First-principles data

According to r2SCAN on r2SCAN+rVV10 geometries, a free-standing (011) film of 8 cation layers cut from monoclinic (P21/c) Hf0.5Zr0.5O2 (Hf and Zr in alternate planes, with 1 H2O taken up on each face per 38 Å² cell) (remark: not checked against measurements) has an E − E<sub>ref</sub> (ref.: bulk monoclinic P21/c with isolated H<sub>2</sub>O at 0 K) of 209.6 meV per cation.

According to r2SCAN-D4//ωB97X-D3(BJ), the gas-phase dissociative ionization e⁻ + CpH → Cp⁺ + H + 2 e⁻ (parent molecule: cyclopentadiene) has a thermochemical threshold E<sub>th</sub>(0 K) of 11.45 eV.

At the PBE0-D3(BJ)//ωB97X-D3(BJ) level, the gas-phase dissociative electron attachment e⁻ + SiMe2(iBu) → SiMe2 + iBu⁻ (remark: not checked against measurements) shows a thermochemical threshold E<sub>th</sub>(0 K) of 2.76 eV.

According to ωB97M-V//PBE0-D3(BJ), the gas-phase reaction V(OtBu)4 + NH3 → V(NH2)(OtBu)3 + tBuOH (remark: not checked against measurements; the barrier from the reactants' complex may be much higher) has a single-step enthalpy of the transition state relative to separated reactants at 298 K of 82.7 kJ mol⁻¹, a ΔG^‡ at 298 K, 1 bar for one step, referenced to isolated reactants of 130 kJ mol⁻¹, a ΔG^‡ at 500 K, 1 bar for one step, referenced to isolated reactants of 162 kJ mol⁻¹ and a ΔG^‡ at 700 K, 1 bar for one step, referenced to isolated reactants of 192 kJ mol⁻¹.

According to optB88-vdW//rev-vdW-DF2, the reaction Al(N(CH3)2)* + H* → Al* + HN(CH3)2* on Al-terminated Al3Ti(110) (remark: this method puts whole depositions too far uphill) has a ΔE of reaction with adsorbates at infinite separation of -0.01 eV.

At the HSE06-D3//r2SCAN+rVV10 level, CoCp(CO)2 adsorbed on Si(100)-(2×1), with one Cl on each dimer atom (molecularly adsorbed at 0.85 per nm²) (remark: not checked against measurements) shows an E<sub>ads</sub> (negative for stable adsorption) of -0.45 eV.

At the r2SCAN+rVV10//rev-vdW-DF2 level, *CH<sub>2</sub>NH<sub>2</sub> → *CHNH<sub>2</sub> + *H on NbSi<sub>2</sub>(10-12) (Si-terminated) (remark: not checked against measurements; the surface itself rearranges) shows a ΔE of reaction with adsorbates at infinite separation of 0.23 eV.

According to r2SCAN+rVV10, the reaction Hf(NMe2)4 → Hf(NMe2)3* + NMe2* (Hf(NMe2)4 = tetrakis(dimethylamido)hafnium) at a full inhibitor layer of pyridine (bound by pyridine → C5H4N* + ½ H2; 4.7 per nm²), less one molecule per cell, on bare (110) face of tungsten (A = 1.48 nm² per cell) (remark: not checked against measurements; the inhibitors move aside, over an unknown barrier) has a transition-state energy relative to the separated reactants of 1.47 eV, a ΔE‡ (from the adsorbed state) of 2.62 eV, a TS energy on the inhibited surface relative to that on the uninhibited surface, each at its best site of 5.05 eV and a ΔE, separated reactants → adsorbed products of 0.17 eV.

According to r2SCAN-D4//PBE0-D3(BJ), the gas-phase reaction MoI2 → MoI + I has a reaction enthalpy for bond cleavage at 298 K of 250.9 kJ mol⁻¹.

At the r2SCAN level, interstitial H in amorphous In-Zn oxide (In:Zn = 2:1) (charge +1, as a hydroxyl whose O is bonded to In at 2.21 Å, In at 2.25 Å, In at 2.45 Å, with the next O 2.27 Å from H) (remark: a learned potential made the glass; this method's wavenumbers just missed their lab check) shows a harmonic O-H stretching frequency of 3573 cm⁻¹, an interatomic distance of the O–H bond of 0.975 Å and a Bader atomic charge of H of 0.58 e.

At the r2SCAN level, an O atom (bonded to 3 Zn; 2.91 Å from the defect) at an O vacancy holding one H (charge -1; as H on metal; the missing O was bonded to 4 Zn; nearest metals Zn at 1.3 Å, Zn at 1.7 Å, Zn at 1.7 Å, Zn at 2.8 Å and In at 3.3 Å) in amorphous ternary oxide containing indium and zinc in a mole ratio of 1 to 3 (remark: not checked against measurements; a learned potential made the glass; it may ionize in a larger cell; metals trap two of the electrons, and in HSE06 such forms are almost never as stable as charge +1; includes a lasting rearrangement of the glass; without the cell's charged background, about 0.2 eV higher per unit of positive charge; with the core hole its sign may differ) shows an O 1s binding energy shift in the initial-state approximation, relative to the O mean in the pristine film of -0.68 eV and an initial-state chemical shift of the O 1s XPS binding energy from the same atom's defect-free value of -0.18 eV.

At the ωB97M-V//ωB97X-D3(BJ) level, the gas-phase dissociative electron attachment e⁻ + AlMe3(SMe2) → AlMe2(SMe2)⁻ + CH3 (remark: not checked against measurements; a ground state's spin is unsure) shows a thermochemical threshold E<sub>th</sub>(0 K) of 3.24 eV.

According to r2SCAN+rVV10, the reaction [C4H11O3Si]* + Mo(CO)6 → [C4H11O3Si]Mo(CO)5* + CO at a full inhibitor layer of butyltrihydroxysilane (bound by Si(nBu)(OH)3 + OH* → SiC4H11O3* + H2O; 3.6 per nm²), less one molecule per cell, on amorphous Al2O3 with 7.2 OH per nm² (1.11 nm² cell) (remark: one patch of a glass that a learned potential made; the reference layer relaxed to a lower form; the slab has a lower form) has a net Bader charge of the reacting O atom at the TS of -1.49 e, a net Bader charge of the reacting Mo atom at the TS of 1.43 e and a net Bader charge of the reacting C atom at the TS of 1.17 e.

At the HISS level, H_i in the interfacial region of Si<sub>3</sub>N<sub>4</sub> on Si(001) (bonded to 1 N (charge +1) or 2 Si (charge -1), 0.5 Å into Si from interface 1) (remark: one site in one model; one charge is only metastable; the same calculation in HSE06 missed its lab check) shows a (+1/-1) charge transition level above the Si VBM of 1.47 eV.

At the r2SCAN-D4//PBE0-D3(BJ) level, the gas-phase reaction SiI2(CH3)2 → SiI2CH3 + CH3 (remark: not checked against measurements) shows a reaction enthalpy at 298 K of 336.8 kJ mol⁻¹.

According to rev-vdW-DF2, Ir(acac)3 adsorbed on Ir(111) precovered with 15.5 Si per nm² (1.61 nm² cell, acac: acetylacetonate) (remark: this method missed its lab check on clean surfaces; it binds differently on the clean surface) has a shift in adsorption energy vs. the clean surface (positive if weaker) of 1.52 eV.

According to r2SCAN, SiC (silicon carbide) (P6<sub>3</sub>mc) (4H polytype, pure shear stress on the (10-10) plane in the [-12-10] direction) has a τ<sub>true</sub>(γ = 21%) of 35.2 GPa, a τ<sub>true</sub>(γ = 24.5%) of 37.7 GPa, a τ<sub>true</sub>(γ = 28%) of 38.9 GPa, a τ<sub>true</sub>(γ = 31.5%) of 38.6 GPa and a τ<sub>true</sub>(γ = 35%) of 37.2 GPa.

At the harmonic transition-state theory on r2SCAN+rVV10//rev-vdW-DF2 level, the reaction CH2NC* → CHNC* + H* on Ru(0001) (remark: the same calculation in rev-vdW-DF2 missed its lab check on barriers) shows a lg(k<sub>fwd</sub>/s⁻¹) at 200 °C of 10.8, a lg(k<sub>fwd</sub>/s⁻¹) at 300 °C of 11.1, a lg(k<sub>fwd</sub>/s⁻¹) at 400 °C of 11.3 and a common logarithm of the rate constant of the back reaction in s⁻¹ per site, at 300 °C and unit coverages of 8.0.

According to HSE06 on r2SCAN geometries, an O atom (bonded to 2 In and 2 Zn; 2.78 Å from the defect) at an O vacancy (charge 0; the missing O was bonded to 1 In and 3 Zn; nearest metals Zn at 1.5 Å, Zn at 1.6 Å, In at 2.0 Å, Zn at 3.1 Å and Ga at 3.6 Å) in amorphous multicomponent oxide with In, Ga and Zn cations in a mole ratio of 2:1:2 (remark: such values missed their lab check; a learned potential made the glass) has a ¹⁷O quadrupole coupling constant (C_Q) of -3.15 MHz.

According to rev-vdW-DF2, the elementary step TiF<sub>2</sub>* → TiF* + F* at the Si/Ti-terminated (0001) surface of Ti<sub>5</sub>Si<sub>3</sub> (remark: this method missed its lab check; the program warned about an electronic state) has a reaction barrier measured from the adsorbed reactant of 0.70 eV.

According to B2GP-PLYP-D3(BJ)//ωB97X-D3(BJ), gaseous SnCl(NH2)3 (name: triamidochlorotin) (remark: not checked against measurements) has a vertical ionization potential of 9.96 eV, an adiabatic ionization potential of 8.83 eV, an EA_ad of 0.80 eV and a vertical detachment energy of the anion of 2.29 eV.

According to r2SCAN with HSE06 band edges, the point defect H<sub>O</sub> in wurtzite beryllium oxide (Δμ<sub>i</sub> = 0 for all elements, relative to the elemental phases) (remark: not checked against measurements) has a formation energy with the Fermi level at midgap of 6.71 eV and a stable charge state q at midgap E<sub>F</sub> of 1 e.

At the rev-vdW-DF2 level, an ordered monolayer of the silanetriol C11H26O4Si (O-H* + R-Si(OH)3 → O-Si(OH)2R* + H2O, R = 11-hydroxyundecyl) on hydroxylated (0001) surface of α-quartz SiO<sub>2</sub> (geminal silanols, 9.7 OH/nm²) (molecular coverage 4.87 nm⁻², 1 per periodic cell) (remark: this kind of calculation missed its lab check; such tilts were far too large; the silanes aren't cross-linked; includes a rearrangement of the surface) shows a tail tilt angle θ from the surface normal of 37 deg.

According to r2SCAN, AlAu<sub>2</sub>Sc (Fm-3m) (remark: not checked against measurements; the lattice has imaginary phonons at 295 K in one or more functionals) has a percentage Sc s character of the projected density of states at the Fermi level of 2 %, a Sc p contribution to the projected density of states at the Fermi level of 1 %, a Sc d-orbital share of the PDOS at E<sub>F</sub> of 45 %, a percentage Al s character of the projected density of states at the Fermi level of 2 %, an Al p contribution to the projected density of states at the Fermi level of 26 % and a percentage Au s character of the projected density of states at the Fermi level of 5 %.

At the rev-vdW-DF2 level, Mo(N(CH3)2)2 adsorbed on Mo(321) shows a net charge of the adsorbed species by Bader analysis of -0.58 e, an adsorption-induced work function shift Δφ for a surface area of 1.11 nm² per adsorbate of -0.89 eV and a highest harmonic vibrational frequency of the adsorbate of 2975 cm⁻¹.

At the PBEsol on rescaled r2SCAN geometries level, an isolated 0.78 nm thick (001) slab of MoSi<sub>2</sub> (molybdenum disilicide) (I4/mmm) (6 atomic layers, Si termination top and bottom, bulk-truncated d<sub>12</sub>(Si–Mo) = 1.29 Å, ordered O adatoms (9.7 nm⁻²) on the top face only, 300 K, I ∥ [110]) (remark: not checked against measurements; partly reconstructed from the ideal cut) shows a ballistic conductance per unit width for a Fermi level shift of -0.2 eV of 4.29 G₀/nm, a ballistic conductance per unit width for a Fermi level shift of -0.1 eV of 3.62 G₀/nm, a ballistic conductance per unit width for a Fermi level shift of +0.1 eV of 3.28 G₀/nm and a ballistic conductance per unit width for a Fermi level shift of +0.2 eV of 4.77 G₀/nm.

At the LAK level, interstitial H in a stack of amorphous SiO2 between Pt(111) electrodes (1.7 Å from the electrode's outer plane at interface 1, 9.9×10¹³ per cm²) (remark: one site in one model; run without spin; only its sign was checked against measurements) shows an electron injection barrier shift (positive = EWF increase) of -0.02 eV.

According to HSE06 ΔSCF on r2SCAN geometries, the (H<sub>i</sub>–V<sub>O</sub>) defect complex in baddeleyite (zirconia) (charge +1, on the O site with 3 Zr at 2.05 to 2.16 Å, atom: Zr with 6 O at 2.04 to 2.19 Å and 1 H at 2.18 Å, 2.1 Å from the defect) (remark: such values missed their lab check, which had only other elements; the H fills the vacancy) has a Zr 3d core-level shift relative to the perfect crystal of 0.35 eV.

At the r2SCAN level, an O atom (bonded to 1 In, 1 Ga and 2 Zn; 3.55 Å from the defect) at interstitial H (charge +1; as a hydroxyl; nearest metals Zn at 2.6 Å, Ga at 2.6 Å, Zn at 2.7 Å, In at 2.8 Å and In at 3.2 Å) in a-InGaZnO<sub>4</sub> (cooling rate 3 K/ps) (remark: not checked against measurements; a learned potential made the glass; includes a lasting rearrangement of the glass; without the cell's charged background, about 0.2 eV higher per unit of positive charge; with the core hole its sign may differ) shows an O 1s binding energy shift in the initial-state approximation, relative to the O mean in the pristine film of -0.49 eV and an initial-state chemical shift of the O 1s XPS binding energy from the same atom's defect-free value of -0.14 eV.

At the r2SCAN level, an Al atom (bonded to 4 O at 1.75 to 1.79 Å; 5.0 Å into the amorphous Al2O3 from the electrode's outer plane) in a stack of a-Al<sub>2</sub>O<sub>3</sub> between two TaN(001) contacts (4.8 extra O/nm²) (remark: one small model of the interface; the stack has a lower, rebuilt form) shows a ground-state net Bader charge on the aluminum atom of 2.58 e and an electron gain on the core-hole atom in bands within about 1 eV of the Fermi level of 0.00.

According to HSE06 on r2SCAN geometries, a Zn atom (neighbours O at 1.97, 1.98, 2.01, 2.15 and 2.36 Å; nearest metal Zn at 2.76 Å; 4.82 Å from the defect) at interstitial H (charge 0; as a hydroxyl; nearest metals Ga at 2.4 Å, Zn at 2.5 Å, Ga at 2.6 Å, Zn at 2.7 Å and Zn at 2.8 Å) in amorphous ternary oxide containing gallium and zinc in a mole ratio of 1 to 2 (remark: a learned potential made the glass; this form is never the stable one in HSE06) has an atomic s spin population ρ<sub>s</sub> in the PAW sphere of 0.003 electrons, a p-orbital spin population in the atom's PAW sphere of 0.002 electrons and a local d spin magnetization in the PAW sphere of 0.001 electrons.

According to harmonic transition-state theory on optB88-vdW//rev-vdW-DF2, the reaction SiClF3* → SiF3* + Cl* on Si-terminated TaSi2(10-12) (remark: the same calculation in rev-vdW-DF2 missed its lab check on barriers) has a lg(k<sub>fwd</sub>/s⁻¹) at 200 °C of 6.4, a lg(k<sub>fwd</sub>/s⁻¹) at 300 °C of 7.4, a lg(k<sub>fwd</sub>/s⁻¹) at 400 °C of 8.1, a common logarithm of the rate constant of the back reaction in s⁻¹ per site, at 300 °C and unit coverages of 0.8 and a log10 of the reaction probability per incident gas molecule at 300 °C of -5.4.